Simulation summary

With r²SCAN, we obtain for C11b Zr2Pd an E_f of -0.5 eV/atom.

With r2SCAN+rVV10, we obtain for nickel (No. 225) (spin polarisation off) an E_f of 0.1 eV/atom.

With r2SCAN+rVV10, we obtain for Cd2Sn2Sb3N (No. 5) an E_f of 0.1 eV/atom.

Calculations on Pt2GeBi3 (No. 4) with r²SCAN yield an E_f of -0.2 eV/atom.

With r²SCAN, we obtain for Hf6Pt7Al16 (Fm-3m) an E_f of -0.9 eV/atom.

Calculations on NiTh4S3 (No. 139) with r2SCAN+rVV10 yield an E_f of -1.7 eV/atom.

Calculations on MnAlF5 (No. 63) with r2SCAN+U yield an E_f of -3.5 eV/atom.

Calculations on tetragonal barium peroxide with r2SCAN0 yield an E_f of -2.1 eV/atom. In the lab, BaO2 (I4/mmm) shows a formation enthalpy of -629.7 kJ/mol, or -2.175 eV/atom (298 K).

Calculations on Fe8TaO4(PO4)7 (No. 1) with r2SCAN+U yield an E_f of -2.2 eV/atom.

With LDA, we obtain for B2 YRh an E_f of -0.8 eV/atom. In the lab, it shows a formation enthalpy of -152 kJ/mol (298 K, high temperature calorimetry).

Calculations on N8Te6 (No. 148) (spin polarisation off) with r²SCAN yield an E_f of 1.0 eV/atom.

Calculations on Zr4CuGe (No. 124) with r²SCAN yield an E_f of -0.4 eV/atom.

Calculations on Ti6PtAu (No. 200) with r²SCAN yield an E_f of -0.5 eV/atom.

Calculations on Ni32B23As (No. 6) (spin polarisation off) with r²SCAN yield an E_f of -0.3 eV/atom.

Calculations on W3B2 (No. 65) with GGA-PBEsol yield an E_f of -0.3 eV/atom.

With HSE06, we obtain for VSi2O6 (No. 15) an E_f of -2.7 eV/atom.

With r²SCAN, we obtain for Fe3Co4Ge2 (No. 164) an E_f of -0.2 eV/atom.

With r²SCAN, we obtain for LaZn2PN4 (No. 121) an E_f of -0.9 eV/atom.

With r2SCAN+rVV10, we obtain for LaAsO3 (No. 11) an E_f of -2.7 eV/atom.

Calculations on Ba3ZnGe2 (No. 62) with r2SCAN+rVV10 yield an E_f of -0.6 eV/atom.

With r²SCAN, we obtain for Ni2AuAl (No. 123) an E_f of -0.3 eV/atom.

With HSE06+D3, we obtain for InSb3Se6 (No. 160) an E_f of -0.4 eV/atom.

Calculations on Ca3EuO4 (No. 166) with r2SCAN+rVV10 yield an E_f of -3.2 eV/atom.

With r2SCAN+rVV10, we obtain for La10Cu2Sn3Bi3 (No. 189) an E_f of -0.8 eV/atom.

With r²SCAN, we obtain for TaW3 (No. 71) an E_f of -0.1 eV/atom.

Calculations on Sc5Ir19P12 (P-62m) with r²SCAN yield an E_f of -0.8 eV/atom.

Calculations on HfTa2N4 (Cmcm) with r²SCAN yield an E_f of -1.4 eV/atom.

With r²SCAN, we obtain for Sr7Mn4O15 (No. 14) an E_f of -2.8 eV/atom.

Calculations on NbGe38Sb7I8 (No. 146) with HSEsol yield an E_f of 0.0 eV/atom.

With r2SCAN+rVV10, we obtain for RbYS2 (No. 166) an E_f of -2.2 eV/atom.

With r2SCAN+rVV10, we obtain for Sc3Cu2Ag (No. 123) an E_f of -0.3 eV/atom.

Calculations on Y4Pb2C (I4/mmm) with r²SCAN yield an E_f of -0.8 eV/atom.